| compound | space group | functional | E_f [eV/atom] |
|---|---|---|---|
| Ti₂MoAl | P4₂/mmc, no. 131 | PET-OMAD-S (machine-learned potential) | -0.2 |